an isolated pair of neutral Sr and Hf atoms (lowest electronic state found) was studied in scalar-relativistic r²SCAN, where its energy of the highest occupied orbital at an internuclear distance of 2.4 Å equals -2.65 eV, its energy of the highest occupied orbital at an internuclear distance of 2.6 Å equals -2.93 eV and its energy of the highest occupied orbital at an internuclear distance of 2.8 Å equals -3.10 eV. an O vacancy in a stack of amorphous SiO2 between TaN(001) electrodes with 4.0 more O per nm² (2.2 Å from the electrode's outer plane at interface 1, at a site bonded to 1 Si + 1 Ta, 8.0×10¹³ per cm²) was studied in HSE06 hybrid DFT (remark: one site in one model; only its sign was checked against measurements), where its electron injection barrier shift (positive = EWF increase) equals 0.26 eV. Within r²SCAN+rVV10, SiH3 on unpassivated, bare Ru(0001) (molecularly adsorbed at 0.99 per nm²) (remark: at best metastable, as a reacted form is lower in r2SCAN+rVV10) is found to have a min. d(Si–Ru), adsorbate Si to surface Ru of 2.41 Å, a min. d(H–Ru), adsorbate H to surface Ru of 1.72 Å and a largest change in Si–H bond distance upon adsorption of 0.245 Å. Within LAK ΔSCF on r²SCAN geometries, a Hf atom (bonded to 6 O at 1.98 to 2.40 Å; 3.4 Å into the monoclinic HfO2(010) from the electrode's outer plane) in a stack of metal-insulator-metal stack of monoclinic (010) HfO2 with (001) TiN electrodes and an additional oxygen dose of 3.7 × 10¹⁴ atoms/cm² (remark: atoms' shifts narrowly missed their lab check; one small model of the interface; the oxide's binding energies are probably too high) is found to have a Hf 4f binding energy relative to gas-phase HfF4 (solid referenced to the Fermi level, gas to the vacuum level) of -8.53 eV. Within HSE06 hybrid DFT, regular O site near the interface between amorphous InGaZnO4 and amorphous HfO2 on top of it (0.9 Å into the amorphous InGaZnO4 from interface 2, total charge +1, reaction: O-H → H on another O, sought towards the channel's middle) (remark: one path at one site in one model; not checked against measurements) is found to have a barrier for the forward reaction of 0.99 eV, a back-reaction barrier, Eb,rev of 0.81 eV and a reaction energy of 0.17 eV. the gas-phase dissociative electron attachment e⁻ + MoO2(NEt2) → MoO2⁻ + NEt2 was studied in PBE0-D3(BJ)//ωB97X-D3(BJ) (remark: not checked against measurements), where its reaction threshold energy from thermochemistry at 0 K equals 1.74 eV. one Bi atom on free-standing monolayer GaS with one S vacancy in the upper face (where it lands from above, in a periodic sheet of 63 atoms) was studied in HSE06+rVV10 on r²SCAN+rVV10 geometries, where its highest occupied eigenvalue aligned to the electrostatic vacuum potential on the atom's side equals -6.19 eV and its lowest unoccupied eigenvalue aligned to the electrostatic vacuum potential on the atom's side equals -5.21 eV. the reaction CH3CH* → CH2CH* + H* on W(110) was studied in harmonic transition-state theory on rev-vdW-DF2 (remark: this method missed its lab check on barriers), where its log10 of the forward rate constant in s⁻¹ at 200 °C equals 12.0, its log10 of the forward rate constant in s⁻¹ at 300 °C equals 12.2, its log10 of the forward rate constant in s⁻¹ at 400 °C equals 12.3 and its log₁₀(k_−1/s⁻¹), reverse step, per site with θ = 1 for each reacting adsorbate, T = 300 °C equals 4.2. the gas-phase reaction ZnMe2 + H2O → ZnMe(OH) + CH4 was studied in PBE0-D3(BJ) (remark: not checked against measurements), where its reaction enthalpy at 298 K equals -59.8 kJ/mol and its reaction entropy ΔSr (298 K, 1 bar) equals 2 J/(mol K). Zinc on the gallium site in beta-Ga2O3 in No. 12 (Ga_tet site, -1 charge state, n_def = 1×10²⁰ cm⁻³, scattering by free carriers not included, isotropic average) was studied in PBEsol (partly with r²SCAN force constants) + T-matrix and Boltzmann transport (remark: the same calculation in r2SCAN missed its lab check on dopants that give free carriers; the defect's scattering is probably a little low; probably a little high, from the phonon mesh), where its relative lowering of the 300 K lattice thermal conductivity equals 5.1 % and its defect contribution to the thermal resistivity at room temperature equals 3.1 m K/kW. HF adsorbed on bare Si(111), with adatoms and rest atoms (2×2) (coverage 0.65 per nm², reacted: split into F (on Si) and H (on Si), 1 F-H bond opened) was studied in r²SCAN+rVV10 (remark: this method missed its lab check; other products may be lower), where its E_ads for reactive adsorption from the gas phase (negative if exothermic) equals -2.70 eV. Within r²SCAN+rVV10, the reaction O-H* + WCl5 → O-WCl4* + HCl on amorphous HfO2 with 6.7 OH per nm² (1.19 nm² cell) (remark: not checked against measurements; one patch of a glass that a learned potential made; other bonds change too) is found to have a reaction energy with the products still adsorbed, referenced to the separated reactants of -2.07 eV, a net reaction energy with reactants and products at infinite separation of -1.59 eV and a reaction energy for desorption of the gaseous product of 0.48 eV. Within r2SCAN meta-GGA, tin on the silicon site in beta-Si3N4 (charge 0, atom: N with 3 Si at 1.75 to 1.76 Å, 3.0 Å from the defect) is found to have a ground-state q_Bader(N) of -2.31 e and a N Bader charge variation ΔQ with respect to the perfect lattice of 0.00 e. An O atom (bonded to 1 In and 2 Zn; 3.56 Å from the defect) at interstitial H (charge -1; as a hydroxyl; nearest metals Zn at 2.4 Å, Zn at 2.4 Å, Zn at 2.5 Å, In at 2.7 Å and In at 3.0 Å) in amorphous InZnO_x (In/Zn = 1/1) was studied in LAK on r²SCAN geometries (remark: such values missed their lab check; a learned potential made the glass; it may ionize in a larger cell; metals trap two of the electrons, and in HSE06 such forms are almost never as stable as charge +1), where its ¹⁷O NMR quadrupolar coupling parameter C_Q equals 3.63 MHz. A C atom (bonded to 3 H and O; one of 3 alike) of gaseous (cyclopentadienyl)trimethoxotitanium (TiCp(OMe)3) (one molecule in free space) was studied in PBEsol ΔSCF on r²SCAN+rVV10 geometries, where its C 1s core ionization energy (vacuum-level reference, calibrated using one measured peak) equals 291.74 eV and its shift in C 1s core ionisation energy relative to carbon attached to 4 H in CH4 gas equals 0.90 eV. the gas-phase dissociative electron attachment e⁻ + Si(OH)2(OEt)2 → Si(OH)(OEt)2 + OH⁻ was studied in PBE0-D3(BJ)//ωB97X-D3(BJ) (remark: not checked against measurements), where its reaction threshold energy from thermochemistry at 0 K equals 4.06 eV.